Simulation summary

compound	symmetry	functional	d ln M/d ln V	bulk modulus (K) [GPa]
strontium iridium nitride (Sr3IrN3)	#176	DFT-r2SCAN	1.29	73.1
Zr2FeAl3 intermetallic	#194	DFT-r2SCAN	0.86	120
BaSrCuAl intermetallic	#160	r²SCAN+rVV10	-5.37	15.8
indium chromium zirconium selenide (In2CrZr2Se6)	#12	r²SCAN+rVV10	0.14	35.2